Simulation summary

Formula  Space group  Case  Method  Crystal cohesive energy [eV per atom]  lab value
rhombohedral CsIO3  R3m  -  r2SCAN+rVV10  3.25  -
CeIr2  Fd-3m  -  r2SCAN+rVV10  7.31  -
claudetite (As2O3)  P21/c  using the r2SCAN-rVV10 relaxed structure  RPA  3.96  cohesive energy 4.1007 eV per atom (claudetite, 0 K)
Ti2GeC MAX phase  P63/mmc  -  r2SCAN+rVV10  6.32  -